Relaxed structures from a DFT study of these cases:
- O on C's site with added H near the interface of nitrided SiO2 on the polar faces of 4H-SiC
- O on C's site near the interface of nitrided SiO2 on the polar faces of 4H-SiC

They can include metastable forms and reference structures, such as a clean host or a free molecule. Learned potentials proposed many of the starting structures, and made any amorphous part.

A periodic cell (C82H4N13O63Si122, charge +3), relaxed in HSE06:
284
Lattice="11.0972 0 0 -0.4268 11.089 0 -0.4669 -0.38 26.8402" pbc="T T T"
C 7.992 0.707 0.564
C 2.033 2.069 0.736
C 3.291 7.3 0.715
C 0.207 7.956 0.708
C 10.133 2.946 0.824
C 6.343 6.526 0.77
C 1.217 5.068 0.891
N 8.378 8.796 0.917
N 5.409 9.575 0.896
N 10.547 10.979 0.926
N 5.01 1.386 0.953
N 7.1 3.617 1
N 4.197 4.293 1.003
N 9.253 5.834 1.039
N 2.453 10.258 0.971
Si 9.733 1.142 1.324
Si 5.031 7.863 1.3
Si 1.994 8.559 1.349
Si 10.049 9.297 1.314
Si 7.107 10.016 1.269
Si 1.58 0.332 1.374
Si 6.686 1.911 1.364
Si 3.763 2.597 1.379
Si 0.768 3.34 1.442
Si 8.78 4.144 1.448
Si 2.95 5.525 1.443
Si 8.051 7.086 1.42
Si 4.143 10.767 1.379
Si 5.846 4.787 1.452
Si -0.157 6.258 1.488
C 9.686 1.142 3.233
C 4.997 7.782 3.22
C 10.128 9.248 3.231
C 7.132 10.038 3.204
C 1.581 0.388 3.27
C 6.714 1.865 3.26
C 3.716 2.601 3.28
C 0.749 3.343 3.314
C 8.835 4.097 3.321
C 5.859 4.837 3.323
C 2.885 5.573 3.316
C -0.117 6.296 3.343
C 7.981 7.066 3.3
C 1.995 8.506 3.251
C 4.145 10.742 3.271
Si 8.841 10.495 3.85
Si 6.281 0.149 3.881
Si 3.29 0.879 3.894
Si 0.302 1.614 3.888
Si 8.41 2.361 3.893
Si 5.43 3.098 3.901
Si 2.457 3.838 3.918
Si 10.55 4.569 3.929
Si 7.56 5.338 3.926
Si 4.587 6.072 3.91
Si 1.594 6.796 3.913
Si 9.692 7.548 3.911
Si 6.701 8.308 3.864
Si 3.713 9.014 3.867
Si 0.724 9.748 3.877
C 6.281 0.147 5.79
C 3.293 0.883 5.797
C 0.302 1.618 5.789
C 8.415 2.36 5.795
C 5.436 3.102 5.799
C 2.45 3.844 5.812
C 10.551 4.578 5.818
C 7.56 5.333 5.815
C 4.582 6.072 5.807
C 1.59 6.8 5.814
C 9.69 7.546 5.806
C 6.697 8.291 5.783
C 3.714 9.013 5.785
C 0.729 9.746 5.785
C 8.839 10.488 5.766
Si 1.583 0.382 6.381
Si 9.691 1.119 6.383
Si 6.711 1.869 6.405
Si 3.732 2.61 6.399
Si 0.738 3.344 6.399
Si 8.835 4.093 6.398
Si 5.855 4.831 6.41
Si 2.879 5.573 6.405
Si -0.126 6.314 6.4
Si 7.98 7.058 6.407
Si 4.997 7.793 6.406
Si 2.01 8.524 6.405
Si 10.12 9.267 6.399
Si 7.132 10.008 6.394
Si 4.147 10.74 6.394
C 1.585 0.379 8.277
C 9.691 1.113 8.276
C 6.711 1.873 8.31
C 3.736 2.615 8.294
C 0.737 3.347 8.301
C 8.829 4.1 8.286
C 5.849 4.829 8.314
C 2.879 5.574 8.306
C -0.13 6.321 8.299
C 7.984 7.053 8.317
C 4.994 7.786 8.318
C 2.009 8.526 8.329
C 10.122 9.269 8.314
C 7.131 10.004 8.303
C 4.147 10.74 8.308
Si 10.091 2.846 8.85
Si -0.116 -0.093 8.911
Si 7.988 0.638 8.916
Si 5.004 1.38 8.917
Si 2.038 2.091 8.866
Si 7.132 3.602 8.92
Si 4.148 4.336 8.929
Si 1.163 5.102 8.872
Si 9.268 5.814 8.916
Si 6.276 6.552 8.923
Si 3.291 7.292 8.927
Si 0.294 8.034 8.924
Si 8.411 8.78 8.92
Si 5.426 9.507 8.922
Si 2.438 10.261 8.909
C 2.048 2.08 10.743
C 10.082 2.841 10.713
C -0.107 -0.089 10.835
C 7.988 0.64 10.828
C 4.998 1.38 10.829
C 7.137 3.609 10.832
C 1.163 5.111 10.756
C 9.279 5.812 10.843
C 6.277 6.548 10.833
C 8.415 8.784 10.829
C 5.417 9.492 10.839
C 2.434 10.262 10.843
C 4.144 4.342 10.86
C 3.273 7.29 10.885
C 0.293 8.033 10.889
Si 0.725 3.333 11.121
Si 1.999 8.55 11.349
Si 9.704 1.149 11.413
Si 6.705 1.882 11.424
Si 3.709 2.606 11.436
Si 8.862 4.068 11.416
Si 2.836 5.545 11.447
Si 7.989 7.055 11.416
Si 10.106 9.294 11.442
Si 7.124 10.009 11.432
Si 4.158 10.745 11.424
Si 1.586 0.413 11.458
Si 5.864 4.829 11.462
Si -0.113 6.279 11.452
Si 5.002 7.759 11.45
C 0.726 3.308 12.858
O 2.026 8.733 13.219
C 9.724 1.163 13.326
C 6.679 1.885 13.302
C 7.984 7.057 13.292
C 7.112 10.005 13.33
C 4.138 10.714 13.338
C 3.696 2.603 13.363
C 8.887 4.045 13.354
C 5.896 4.832 13.397
C 2.838 5.485 13.419
C 4.937 7.712 13.381
C 10.13 9.294 13.366
C 1.603 0.409 13.49
C -0.151 6.255 13.462
Si 6.27 0.167 13.944
Si 0.339 1.812 13.875
Si 8.395 2.342 13.925
Si 2.207 3.649 13.87
Si -0.414 4.304 13.891
Si 7.649 5.329 13.914
Si 3.727 9.009 13.857
Si 8.798 10.556 13.94
Si 3.348 0.888 14.007
Si 5.429 3.122 13.995
Si 9.64 7.587 13.96
Si 6.69 8.272 13.955
Si 0.689 9.784 14.017
Si 4.567 5.952 14.057
Si 1.462 6.284 14.212
C 0.732 3.284 15.185
H 6.67 8.251 15.436
O 3.361 8.758 15.406
O 7.911 5.446 15.531
O 3.652 0.948 15.622
O 8.395 2.172 15.558
O 8.56 10.723 15.573
N 6.303 0.405 15.68
N 5.373 3.104 15.749
O 4.438 5.648 15.707
N 9.476 7.749 15.668
N 0.747 9.245 15.685
N 1.729 6.551 15.988
Si 7.927 0.742 16.203
H 2.646 6.091 16.154
Si 5.066 1.462 16.302
H 0.72 3.244 16.273
Si 2.1 8.395 16.328
Si 8.9 6.32 16.446
O 10.272 5.424 16.747
Si 10.453 8.745 16.665
Si 5.01 4.472 16.758
Si 0.488 6.139 17.349
O 0.117 7.673 17.632
O 6.105 5.213 17.686
O 8.162 6.825 17.746
O 7.906 0.853 17.769
O 3.906 3.92 17.836
O 2.647 8.383 17.798
O 9.895 9.71 17.794
O 4.902 1.522 17.903
Si 6.831 6.375 18.56
O 1.104 5.582 18.707
O 5.892 7.677 18.716
Si 3.978 2.567 18.77
O 0.213 0.7 18.872
O 2.493 1.96 18.907
O 1.981 10.392 19.232
Si 10.012 10.467 19.239
Si 7.603 0.346 19.275
O 5.966 10.351 19.289
Si 2.441 8.854 19.354
Si 1.691 0.735 19.552
O 8.518 10.681 19.706
Si 5.497 8.861 19.766
O 7.43 5.818 19.93
O 1.398 7.817 20.035
O 3.9 8.809 20
O 7.46 1.69 20.136
O 10.117 6.222 20.129
Si 0.649 6.365 20.136
O 4.584 2.77 20.228
O -0.37 9.827 20.57
O 8.911 3.882 20.832
Si 8.779 5.504 20.778
O 6.202 8.492 21.148
O 1.481 0.832 21.155
Si 7.912 2.698 21.337
O 1.179 5.674 21.468
Si 5.111 2.616 21.759
O 6.532 3.389 21.842
Si 0.222 10.69 21.851
O 7.628 10.433 22.149
O 5.441 1.087 22.182
O 8.563 6.104 22.238
O 8.63 1.853 22.511
Si 6.626 9.228 22.514
O 10.531 0.109 22.748
O 3.98 3.144 22.758
O 1.253 9.916 22.821
Si 8.972 0.349 23.012
Si 1.293 5.786 23.083
O 5.345 9.831 23.273
O 7.365 8.161 23.421
Si 7.73 6.608 23.513
O 2.345 6.931 23.486
Si 5.288 0.248 23.562
O 1.836 4.371 23.587
O 6.397 5.713 23.689
O -0.104 6.13 23.785
O 3.725 0.219 23.873
Si 3.196 3.666 24.065
Si 2.038 10.367 24.181
O 8.62 0.019 24.569
O 4.593 7.327 24.71
O 6.143 0.879 24.802
O 4.207 4.686 24.799
O 8.631 6.549 24.828
Si 3.002 7.541 24.822
Si 5.297 5.871 24.851
O 2.571 9.07 24.952
O 1.509 0.147 25.14
O 2.668 2.533 25.088
Si 10.111 6.059 25.14
O -0.039 2.185 25.234
O 8.284 2.365 25.371
Si 7.608 0.871 25.526
O 9.969 4.481 25.504
Si 1.433 1.666 25.697
Si 9.741 2.918 25.845
O 6.118 5.879 26.235
O 2.544 6.726 26.155
O -0.301 7.149 26.162
H 0.788 4.695 26.641

A periodic cell (C82H4N13O63Si122, charge +2, net moment 1 μB), relaxed in HSE06:
284
Lattice="11.0972 0 0 -0.4268 11.089 0 -0.4669 -0.38 26.8402" pbc="T T T"
C 7.992 0.711 0.561
C 2.033 2.073 0.734
C 3.29 7.304 0.718
C 0.206 7.961 0.71
C 10.132 2.95 0.823
C 6.342 6.53 0.772
C 1.217 5.073 0.889
N 8.378 8.799 0.916
N 5.409 9.578 0.896
N 10.547 10.982 0.925
N 5.01 1.39 0.951
N 7.1 3.621 0.998
N 4.197 4.298 1.002
N 9.253 5.839 1.038
N 2.454 10.262 0.97
Si 9.733 1.145 1.325
Si 5.031 7.867 1.305
Si 10.049 9.302 1.318
Si 7.107 10.019 1.272
Si 1.58 0.336 1.376
Si 6.686 1.915 1.365
Si 3.764 2.602 1.38
Si 0.768 3.345 1.442
Si 2.949 5.529 1.446
Si 8.051 7.091 1.423
Si 1.994 8.564 1.353
Si 4.143 10.771 1.381
Si 8.779 4.149 1.451
Si 5.846 4.791 1.455
Si -0.157 6.263 1.491
C 9.687 1.146 3.231
C 4.997 7.786 3.22
C 10.129 9.252 3.231
C 7.133 10.041 3.203
C 1.581 0.392 3.268
C 6.715 1.869 3.258
C 3.717 2.605 3.277
C 0.75 3.348 3.311
C 8.836 4.101 3.32
C 5.86 4.841 3.322
C 2.886 5.577 3.316
C -0.116 6.301 3.343
C 7.982 7.07 3.3
C 1.995 8.51 3.251
C 4.146 10.746 3.269
Si 6.282 0.154 3.883
Si 3.291 0.883 3.896
Si 0.302 1.619 3.89
Si 8.411 2.366 3.896
Si 5.431 3.102 3.904
Si 2.457 3.842 3.921
Si 10.551 4.574 3.932
Si 7.561 5.342 3.93
Si 4.587 6.076 3.914
Si 1.595 6.8 3.918
Si 9.693 7.552 3.915
Si 6.702 8.311 3.869
Si 3.713 9.019 3.871
Si 0.725 9.752 3.881
Si 8.842 10.499 3.853
C 6.284 0.151 5.786
C 3.295 0.888 5.794
C 0.303 1.623 5.785
C 8.417 2.364 5.793
C 5.437 3.105 5.797
C 2.451 3.849 5.81
C 10.553 4.583 5.817
C 7.561 5.337 5.815
C 4.584 6.076 5.806
C 1.592 6.805 5.813
C 9.692 7.55 5.806
C 6.699 8.295 5.783
C 3.716 9.017 5.783
C 0.731 9.75 5.783
C 8.842 10.492 5.765
Si 1.584 0.388 6.383
Si 9.694 1.123 6.387
Si 6.713 1.873 6.408
Si 3.733 2.614 6.404
Si 0.739 3.349 6.404
Si 8.837 4.097 6.403
Si 5.856 4.835 6.415
Si 2.88 5.577 6.412
Si -0.124 6.318 6.408
Si 7.982 7.062 6.414
Si 4.998 7.796 6.412
Si 2.012 8.528 6.412
Si 10.122 9.27 6.406
Si 7.134 10.011 6.399
Si 4.151 10.745 6.396
C 1.585 0.386 8.269
C 9.695 1.116 8.274
C 6.715 1.876 8.306
C 3.738 2.619 8.291
C 0.739 3.352 8.297
C 8.832 4.103 8.285
C 5.851 4.832 8.313
C 2.88 5.578 8.306
C -0.127 6.325 8.299
C 7.986 7.055 8.316
C 4.995 7.789 8.317
C 2.012 8.532 8.327
C 10.126 9.271 8.314
C 7.134 10.006 8.301
C 4.154 10.746 8.298
Si -0.112 -0.091 8.917
Si 7.992 0.641 8.92
Si 5.007 1.384 8.919
Si 2.039 2.096 8.87
Si 10.094 2.849 8.855
Si 7.136 3.606 8.925
Si 4.149 4.34 8.938
Si 1.166 5.107 8.883
Si 9.273 5.817 8.926
Si 6.278 6.554 8.929
Si 3.29 7.295 8.939
Si 0.299 8.036 8.937
Si 8.415 8.782 8.926
Si 5.428 9.51 8.925
Si 2.443 10.272 8.904
C 2.05 2.084 10.74
C 10.084 2.841 10.711
C -0.103 -0.089 10.834
C 7.993 0.64 10.825
C 5.003 1.385 10.823
C 7.141 3.61 10.828
C 1.165 5.113 10.757
C 9.283 5.813 10.842
C 6.278 6.549 10.831
C 8.42 8.783 10.829
C 5.42 9.494 10.835
C 2.443 10.284 10.813
C 4.145 4.345 10.858
C 3.269 7.295 10.888
C 0.301 8.034 10.892
Si 0.728 3.337 11.13
Si 2.008 8.58 11.347
Si 9.709 1.149 11.42
Si 6.709 1.884 11.425
Si 3.71 2.608 11.444
Si 8.866 4.068 11.426
Si 7.992 7.052 11.421
Si 7.128 10.008 11.435
Si 4.162 10.751 11.424
Si 1.591 0.419 11.466
Si 5.865 4.828 11.465
Si 2.835 5.542 11.481
Si -0.109 6.275 11.485
Si 5 7.759 11.454
Si 10.114 9.292 11.45
C 0.726 3.306 12.859
O 2.063 8.893 13.136
C 9.727 1.156 13.325
C 6.685 1.882 13.299
C 7.985 7.051 13.293
C 7.118 10 13.328
C 4.154 10.719 13.335
C 3.695 2.592 13.359
C 8.889 4.034 13.352
C 5.896 4.828 13.39
C 2.828 5.437 13.431
C 4.932 7.709 13.375
C 10.14 9.283 13.369
C 1.598 0.416 13.495
C -0.155 6.209 13.466
Si 6.276 0.167 13.937
Si 0.343 1.822 13.884
Si 8.402 2.341 13.92
Si 2.207 3.671 13.868
Si -0.399 4.331 13.887
Si 7.651 5.318 13.911
Si 3.723 9.015 13.85
Si 8.808 10.546 13.938
Si 3.349 0.886 14.001
Si 5.425 3.117 13.984
Si 4.545 5.939 14.041
Si 9.663 7.556 13.952
Si 6.688 8.263 13.952
Si 0.704 9.778 14.018
Si 1.519 6.488 14.186
C 0.727 3.272 15.18
H 6.668 8.248 15.432
O 3.374 8.775 15.407
O 7.903 5.437 15.53
O 3.655 0.945 15.619
O 8.398 2.17 15.555
O 8.561 10.719 15.571
N 6.308 0.402 15.676
N 5.378 3.098 15.742
O 4.465 5.648 15.7
N 9.486 7.726 15.664
N 0.76 9.217 15.69
N 1.717 6.481 16.065
Si 7.931 0.74 16.191
H 2.609 5.986 16.214
Si 5.068 1.458 16.291
H 0.713 3.221 16.268
Si 2.112 8.316 16.294
Si 8.905 6.303 16.443
Si 5.015 4.47 16.742
Si -0.626 8.711 16.664
O 10.25 5.389 16.778
Si 0.483 6.102 17.359
O 6.102 5.194 17.699
O 8.155 6.817 17.74
O 0.082 7.633 17.66
O 7.91 0.852 17.762
O 3.906 3.917 17.823
O 2.635 8.378 17.782
O 9.905 9.696 17.783
O 4.905 1.52 17.897
Si 6.829 6.368 18.55
O 1.073 5.553 18.743
O 5.889 7.671 18.711
Si 3.977 2.566 18.753
O 0.211 0.695 18.867
O 2.494 1.957 18.902
O 1.979 10.387 19.234
Si 10.014 10.454 19.22
Si 7.607 0.339 19.261
Si 2.435 8.844 19.327
O 5.968 10.346 19.284
Si 1.69 0.729 19.54
O 8.521 10.675 19.698
Si 5.489 8.857 19.751
O 7.42 5.826 19.934
O 1.4 7.815 20.038
O 3.894 8.807 19.986
O 7.459 1.681 20.132
Si 0.636 6.37 20.136
O 4.577 2.769 20.219
O 10.101 6.242 20.155
O -0.374 9.822 20.564
O 8.903 3.883 20.826
Si 8.769 5.508 20.777
O 1.476 0.831 21.146
O 6.188 8.492 21.142
Si 7.907 2.695 21.325
O 1.164 5.682 21.477
Si 5.103 2.618 21.746
O 6.527 3.385 21.835
Si 0.218 10.689 21.837
O 7.623 10.43 22.146
O 5.43 1.09 22.178
O 8.55 6.087 22.249
O 8.625 1.853 22.505
Si 6.618 9.227 22.504
O 10.528 0.108 22.74
O 3.977 3.152 22.752
O 1.247 9.921 22.819
Si 8.969 0.348 23.003
Si 1.283 5.791 23.084
O 5.341 9.834 23.27
O 7.353 8.159 23.413
Si 7.72 6.607 23.515
O 2.337 6.934 23.491
Si 5.284 0.25 23.558
O 1.829 4.377 23.591
O 6.387 5.713 23.694
O -0.111 6.137 23.793
O 3.722 0.22 23.876
Si 3.191 3.67 24.059
Si 2.031 10.371 24.176
O 8.618 0.022 24.562
O 4.586 7.331 24.712
O 6.143 0.88 24.797
O 4.199 4.69 24.799
O 8.622 6.557 24.832
Si 2.995 7.546 24.824
Si 5.288 5.875 24.854
O 2.563 9.075 24.951
O 1.504 0.152 25.137
O 2.666 2.534 25.081
Si 10.102 6.065 25.144
O -0.04 2.193 25.234
O 8.284 2.366 25.368
Si 7.607 0.871 25.522
O 9.96 4.485 25.503
Si 1.432 1.67 25.696
Si 9.738 2.922 25.846
O 6.111 5.883 26.236
O 2.539 6.732 26.157
O -0.307 7.155 26.163
H 0.788 4.702 26.64

A periodic cell (C82H4N13O63Si122, charge +1), relaxed in HSE06:
284
Lattice="11.0972 0 0 -0.4268 11.089 0 -0.4669 -0.38 26.8402" pbc="T T T"
C 8.005 0.735 0.558
C 2.043 2.103 0.739
C 3.297 7.329 0.729
C 0.211 7.989 0.723
C 10.142 2.977 0.829
C 6.348 6.553 0.78
C 1.226 5.101 0.895
N 8.389 8.824 0.922
N 5.42 9.603 0.901
N 10.558 11.008 0.931
N 5.021 1.415 0.956
N 7.11 3.647 1.004
N 4.208 4.324 1.007
N 9.263 5.865 1.044
N 2.464 10.287 0.977
Si 9.743 1.171 1.33
Si 5.04 7.892 1.314
Si 10.058 9.328 1.331
Si 7.118 10.044 1.278
Si 1.591 0.363 1.383
Si 6.698 1.94 1.368
Si 3.775 2.628 1.388
Si 0.778 3.372 1.45
Si 8.06 7.116 1.43
Si 2.003 8.589 1.363
Si 4.154 10.796 1.39
Si 8.79 4.175 1.46
Si 5.857 4.816 1.466
Si 2.959 5.554 1.456
Si -0.147 6.289 1.501
C 9.698 1.17 3.235
C 5.008 7.81 3.226
C 10.14 9.277 3.24
C 7.146 10.066 3.208
C 1.593 0.417 3.273
C 6.728 1.893 3.261
C 3.728 2.63 3.282
C 0.761 3.373 3.317
C 8.847 4.127 3.326
C 5.872 4.865 3.329
C 2.897 5.601 3.322
C -0.105 6.325 3.35
C 7.993 7.094 3.305
C 2.006 8.535 3.258
C 4.158 10.77 3.275
Si 6.295 0.178 3.89
Si 3.303 0.908 3.905
Si 0.315 1.644 3.898
Si 8.424 2.391 3.904
Si 5.444 3.125 3.911
Si 2.469 3.867 3.93
Si 10.563 4.599 3.943
Si 7.572 5.366 3.941
Si 4.599 6.099 3.925
Si 1.606 6.824 3.929
Si 9.704 7.575 3.926
Si 6.714 8.335 3.879
Si 3.725 9.042 3.881
Si 0.737 9.777 3.891
Si 8.854 10.524 3.863
C 6.299 0.174 5.789
C 3.309 0.911 5.798
C 0.318 1.647 5.79
C 8.433 2.389 5.797
C 5.452 3.129 5.8
C 2.464 3.873 5.815
C 10.567 4.607 5.823
C 7.574 5.36 5.822
C 4.597 6.098 5.812
C 1.605 6.827 5.819
C 9.706 7.571 5.814
C 6.713 8.315 5.789
C 3.729 9.039 5.789
C 0.745 9.772 5.789
C 8.857 10.514 5.769
Si 1.598 0.41 6.392
Si 9.709 1.146 6.395
Si 6.729 1.897 6.413
Si 3.747 2.639 6.412
Si 0.753 3.374 6.417
Si 8.852 4.122 6.416
Si 5.869 4.857 6.428
Si 2.893 5.6 6.426
Si -0.109 6.341 6.424
Si 7.998 7.082 6.429
Si 5.011 7.817 6.424
Si 2.026 8.548 6.426
Si 10.138 9.291 6.418
Si 7.149 10.033 6.406
Si 4.165 10.767 6.404
C 1.602 0.405 8.271
C 9.711 1.137 8.275
C 6.733 1.901 8.302
C 3.754 2.646 8.291
C 0.755 3.378 8.304
C 8.851 4.129 8.293
C 5.865 4.855 8.321
C 2.895 5.602 8.313
C -0.108 6.346 8.31
C 8.006 7.073 8.327
C 5.01 7.808 8.323
C 2.028 8.549 8.333
C 10.143 9.288 8.319
C 7.151 10.026 8.3
C 4.169 10.767 8.299
Si -0.097 -0.073 8.923
Si 8.006 0.661 8.921
Si 5.024 1.411 8.915
Si 2.056 2.117 8.873
Si 10.11 2.871 8.864
Si 7.154 3.63 8.934
Si 1.186 5.135 8.909
Si 6.296 6.576 8.945
Si 8.432 8.801 8.935
Si 5.446 9.528 8.93
Si 2.458 10.286 8.913
Si 4.16 4.368 8.957
Si 9.3 5.84 8.955
Si 3.306 7.314 8.962
Si 0.318 8.053 8.961
C 2.067 2.102 10.732
C 10.099 2.86 10.713
C -0.089 -0.076 10.829
C 8.004 0.658 10.816
C 5.024 1.416 10.803
C 7.163 3.636 10.829
C 1.192 5.14 10.778
C 6.299 6.571 10.841
C 8.436 8.799 10.829
C 5.439 9.512 10.829
C 2.461 10.292 10.813
C 4.154 4.376 10.874
C 9.323 5.837 10.874
C 3.289 7.313 10.904
C 0.324 8.051 10.908
Si 0.747 3.36 11.128
Si 9.72 1.161 11.413
Si 6.728 1.909 11.421
Si 3.727 2.632 11.437
Si 8.89 4.093 11.444
Si 8.017 7.069 11.44
Si 2.026 8.59 11.389
Si 7.144 10.024 11.436
Si 4.184 10.782 11.399
Si 1.611 0.432 11.455
Si 5.88 4.849 11.475
Si 5.017 7.779 11.474
Si 10.128 9.302 11.462
Si 2.845 5.574 11.552
Si -0.057 6.298 11.57
C 0.739 3.317 12.85
O 2.074 8.836 13.162
C 9.73 1.154 13.305
C 6.707 1.909 13.29
C 3.714 2.606 13.337
C 8.014 7.064 13.303
C 7.131 10.015 13.323
C 4.181 10.765 13.276
C 1.62 0.419 13.437
C 8.917 4.059 13.366
C 5.914 4.845 13.381
C 4.949 7.735 13.393
C 10.141 9.284 13.367
C 2.844 5.472 13.514
C -0.039 6.247 13.576
Si 0.347 1.799 13.835
Si 3.759 9.081 13.833
Si 6.293 0.191 13.913
Si 8.426 2.36 13.915
Si 2.223 3.664 13.857
Si -0.363 4.343 13.913
Si 7.657 5.335 13.919
Si 8.821 10.546 13.938
Si 3.363 0.9 13.967
Si 5.439 3.14 13.979
Si 9.707 7.537 13.987
Si 6.711 8.279 13.962
Si 0.696 9.812 14.01
Si 4.571 5.954 14.075
Si 1.631 6.387 14.662
C 0.691 3.135 15.148
H 6.696 8.284 15.44
O 3.416 9.122 15.388
O 8.414 2.177 15.548
O 7.825 5.467 15.541
O 3.659 0.976 15.582
O 8.577 10.725 15.571
N 6.317 0.417 15.651
N 5.379 3.112 15.737
O 4.59 5.697 15.718
N 9.469 7.707 15.688
N 0.75 9.341 15.666
Si 2.153 8.309 16.049
Si 7.939 0.744 16.172
H 0.653 3.033 16.231
H 1.991 4.549 16.223
N 1.574 5.462 16.162
Si 5.07 1.465 16.263
Si 8.813 6.321 16.49
Si -0.511 8.607 16.62
Si 5.002 4.481 16.75
O 10.015 5.333 16.983
O 0.373 7.426 17.308
Si 0.439 5.801 17.353
O 2.695 8.254 17.578
O 7.918 0.839 17.745
O 8 6.914 17.72
O 3.863 3.876 17.79
O 6.064 5.137 17.789
O 4.896 1.498 17.87
O 10.04 9.402 17.895
Si 6.745 6.379 18.574
Si 3.916 2.514 18.698
O 5.759 7.64 18.746
O 2.435 1.869 18.782
O 0.894 5.377 18.841
O 0.1 0.601 18.869
O 1.842 10.283 18.977
Si 2.379 8.757 19.086
Si 7.595 0.266 19.214
O 5.9 10.342 19.222
Si 9.99 10.304 19.233
Si 1.638 0.626 19.408
O 8.457 10.485 19.601
Si 5.374 8.877 19.717
O 1.329 7.767 19.844
O 3.773 8.846 19.886
O 7.369 5.888 19.97
O 7.492 1.59 20.12
Si 0.557 6.353 20.11
O 4.463 2.687 20.197
O 10.02 6.309 20.188
O -0.42 9.753 20.622
O 8.853 3.874 20.739
Si 8.72 5.503 20.767
O 1.542 0.714 21.034
O 6.043 8.578 21.141
Si 7.879 2.678 21.262
O 1.115 5.771 21.492
Si 5.053 2.592 21.701
O 6.477 3.364 21.722
Si 0.222 10.678 21.816
O 7.646 10.437 22.12
O 5.409 1.084 22.185
O 8.54 5.963 22.29
O 8.582 1.885 22.49
Si 6.61 9.253 22.476
O 10.54 0.2 22.683
O 3.969 3.164 22.739
O 1.219 9.941 22.856
Si 8.972 0.384 22.967
Si 1.266 5.836 23.086
O 7.373 8.136 23.302
O 5.4 9.865 23.345
Si 7.714 6.59 23.502
O 2.336 6.959 23.507
Si 5.291 0.271 23.582
O 1.818 4.409 23.561
O 6.368 5.722 23.707
O -0.116 6.179 23.82
O 3.729 0.22 23.902
Si 3.177 3.698 24.034
Si 2.022 10.39 24.197
O 8.622 0.059 24.532
O 4.583 7.358 24.733
O 6.144 0.934 24.81
O 4.176 4.718 24.788
O 8.604 6.596 24.835
Si 2.99 7.568 24.84
Si 5.272 5.894 24.864
O 2.548 9.093 24.977
O 2.657 2.565 25.065
O 1.504 0.18 25.157
O -0.034 2.23 25.241
Si 10.084 6.102 25.157
O 8.294 2.395 25.372
Si 7.619 0.901 25.513
O 9.951 4.521 25.514
Si 1.436 1.703 25.702
Si 9.743 2.956 25.853
O 6.098 5.889 26.244
O 2.538 6.749 26.171
O -0.319 7.19 26.176
H 0.796 4.732 26.646
